Calculated properties

anatase TiO2 with 2 P for Ti and 2 N for O in 8 formula units, lowest arrangement found, stress-free, space group P21 by r²SCAN+rVV10 (remark: not checked against measurements) → effective number of nearest neighbors around P 3.9, maximum P displacement from the ideal position 1.00 Å, maximum O displacement from the ideal position 0.92 Å, maximum N displacement from the ideal position 0.22 Å